Calculated properties

antipolar orthorhombic Pbca Hf$_{0.5}$Zr$_{0.5}$O$_2$ with a germanium cation fraction of 6.25%, clamped to the polar phase's (111) plane at -2% biaxial strain, in its own lowest orientation, one quasi-random Hf15Zr15Ge2O64 cell by HSE06 on r2SCAN+rVV10 geometries (remark: not checked against measurements) => energy relative to the polar Pca21 film -0.4 meV per formula unit
Sc:ZrO$_2$ in the antipolar Pbca phase, 6.25 cation% Sc, with compensating V_O on 1.56% of O sites, clamped to the polar phase's (111) plane at -2% biaxial strain, in its own lowest orientation, one quasi-random Zr30Sc2O63 cell by r²SCAN (remark: not checked against measurements) => energy relative to the polar Pca21 film -12.0 meV per formula unit